DFT results

K₃SmSi₂O₇ (P6₃/mcm, no. 193) by r²SCAN → mean net atomic charge of K from Bader analysis 0.86 e, mean net atomic charge of Sm from Bader analysis 2.26 e, mean net atomic charge of Si from Bader analysis 3.31 e, mean net atomic charge of O from Bader analysis -1.63 e